Simulation summary

Task: estimate the hybrid DFT (HSE06) result for Sr2TeSe2 (I4/mmm) (remark: doubtful: two programs disagree under PBEsol).
Answer: lattice constant c 16.61 Å

Q: What does PET-OMAD-S (machine-learned potential) give for GaB5N3As3 (Cm) (remark: without LO-TO splitting)?
A: The highest optical phonon frequency at Γ is 1362 cm^-1.

Task: estimate the DFT-PBEsol result for In5N2Sb3 (Cm).
Answer: enthalpy of formation 0.16 eV atom⁻¹

Task: estimate the PET-MAD-S 1.6 (machine-learned potential) result for C2H6Zn (P21/c) (remark: doubtful: it includes the strain energy of another functional's geometry).
Answer: enthalpy of formation -0.05 eV atom⁻¹